DFT results

Ge, defect pair of a C substitutional and a S substitutional, at the measured lattice, charge +1, C3v symmetry, atom: the defect's C, with 3 Ge as neighbours by DFT (r2SCAN) -> highest single-atom vibrational wavenumber with all other atoms frozen 599 cm⁻¹, single-atom vibrational frequency along the axis of intermediate stiffness with all other atoms frozen 599 cm⁻¹, Einstein wavenumber along the softest principal axis (all other atoms fixed) 311 cm⁻¹
SiI* dissociation to I* + Si* over Si-terminated Mo5Si3(110) by harmonic transition-state theory on rev-vdW-DF2 (remark: this method missed its lab check on barriers; an earlier saddle may be higher) -> base-10 logarithm of the forward reaction rate constant in s⁻¹ at 200 °C 12.2, base-10 logarithm of the forward reaction rate constant in s⁻¹ at 300 °C 12.3, base-10 logarithm of the forward reaction rate constant in s⁻¹ at 400 °C 12.3, log10 of the reverse reaction rate per site in s⁻¹ at unit coverages and 300 °C 8.7
Bi3SbTe6 (R-3m), N interstitial defect, alloy with ordered site occupancies by DD-RSH-CAM (remark: this charge state isn't settled) -> nearest-neighbour distance dNN of N (neighbour: Te), charge -1 2.05 Å
the reaction Mo(C6H6)* → Mo(cyclo[CCHCHCHCHCH])* + H* on Mo(321) by optB88-vdW//rev-vdW-DF2 (remark: the same calculation in rev-vdW-DF2 missed its lab check; an adsorbate's ring lies on the surface, and has nearly left its metal; the barrier may be too low, as DFT didn't follow the whole path) -> activation energy (Ea) relative to the adsorbed reactant state 0.76 eV
reaction TaCp2* → Ta(cyclo[CCHCHCHCH])(Cp)* + H* on Si-terminated TaSi2(10-12) by harmonic transition-state theory on r²SCAN+rVV10//rev-vdW-DF2 (remark: the same calculation in rev-vdW-DF2 missed its lab check on barriers; an adsorbate's ring lies on the surface, and has nearly left its metal; the surface itself rearranges) -> log10 of the reverse reaction rate per site in s⁻¹ at unit coverages and 300 °C -0.9
rhombohedral (R3m) InGaZnO4 in which 4% of the Zn is replaced by Sn ([Sn] = 4.9×10²⁰ cm⁻³), crystalline, separate Ga and Zn layers, periodic dopants (q = 0), undoped r2SCAN cell, w/o SOC by LAK on r²SCAN geometries (remark: not checked against measurements) -> unfolded-band spectral weight at kF 65 %, tin admixture in the band at the Fermi energy 7.8 %, pre-doping band weight on the replaced atom at EF 0.3 %
clean GaAs(001)-c(4×4)β, strained by +3.0% in its plane, neutral P atom on As's site, surface cell area 1.35 nm² by ωB97M-V//r²SCAN+rVV10 (remark: r2SCAN+rVV10 missed its lab check) -> 8th-to-top-layer segregation energy (negative if favourable) 0.33 eV, segregation energy from the eighth atomic layer to the second atomic layer (a fourfold site next to two anions) (negative if favourable) 0.08 eV, segregation energy from the eighth atomic layer to the second atomic layer (a threefold site next to one anion) (negative if favourable) 0.22 eV, segregation energy from layer 8 to layer 4, negative if favorable -0.11 eV, E_seg(8→6) (negative = favourable) 0.01 eV
silicon vacancy near the interface of HfO2/SiO2 on the (110) surface of Si, 4-fold Si-coordinated site in Si, 4.4 Å away from interface 1, where the upper Si(110) face meets SiO2 by TASK (remark: one site in one model; a nearby site is lower; a lower state of another sort isn't counted; the same calculation in HSE06 missed its lab check) -> effective correlation energy U for defect charge q = +1 0.29 eV, effective correlation energy U for defect charge q = 0 0.69 eV, effective correlation energy U for defect charge q = -1 0.28 eV
1 ML Ge/Si(001)-2×1, otherwise clean, gain peak (mostly the Ge-H stretch of GeH bonded to Ge and two Si) in the infrared difference spectrum (after less before, reacting groups only, field normal to the surface, 20 cm-1 line width) of the step SiH2* → SiH* + H* (bridging neighbouring atoms of two dimers in one row (Ge and Ge)), 2.4 nm² supercell by r²SCAN+rVV10 (remark: the product may have lower forms) -> harmonic vibrational wavenumber ν̃ 2061 cm⁻¹
3C-SiC, Au at the Si position, 3C, charge state +2, S = 1/2, approx. C_3v symmetry by DD-PBE0 on HSE06 geometries -> integrated spin density summed over all Au sites 0.18 electrons, integrated spin density summed over all C sites 0.74 electrons, integrated spin density summed over all Si sites 0.08 electrons
short-circuited Hf(0001)/wurtzite ZnO(0001)/Hf(0001) capacitor, 8 cation planes thick, hcp Hf strained to fit the film, single domain, at the interface that the polarization points away from by r²SCAN+rVV10 (remark: not checked against measurements; an interface reacted) -> interlayer spacing between the last cation layer of the film and the first electrode layer 4.07 Å, rumpling of the electrode's first atomic plane 0.00 Å, σ_Bader (electrode half next to the interface) 14.53 e/nm², average Bader charge per O atom in the film's outermost O layer -1.32 e, maximum protrusion of film oxygen beyond the film's outermost cations 3.21 Å
Ru-site Na in amorphous Ru80P20, mean value over the sites sampled by DFT (r2SCAN) (remark: this method missed its lab check; a learned potential made the glass; only 1 site gave a value; sites were chosen for an easy hop of the host's atom) -> activation energy offset from ruthenium self-diffusion by vacancy hopping (migration energy difference minus vacancy binding energy) -1.85 eV